DFT results

## Cd2AsBr (space group I-42d, tetragonal)
DFT-r2SCAN results
crystallographic density Dx: 5.04 g/cm3
energy above the convex hull of competing phases: 26 meV per atom
E_coh per atom: 2.07 eV atom⁻¹